First-principles data

| compound | space group | method | site moments (Cu) [μB] | site moments (Mn) [μB] |
|---|---|---|---|---|
| SrCuMnTe3 | P21/m, no. 11 | r2SCAN+rVV10 | -0.03 | 4.21 |